First-principles data

With rev-vdW-DF2, we obtain for a sheet of tungsten telluride (two stacked monolayers, same orientation, tellurium over hollow sites) a calculated smallest direct gap of 1.026 eV. Calculations on a sheet of indium(II) telluride (bilayer, parallel stacking, Te over Te) with DFT (LDA) yield a calculated smallest direct gap of 1.137 eV. With PBE+D3(BJ), we obtain for a sheet of PtSSe (bilayer, parallel stacking, S over S) a calculated smallest direct gap of 0.869 eV. With HSE06+D3(BJ), we obtain for a sheet of bismuth trisulfide a calculated smallest direct gap of 2.048 eV.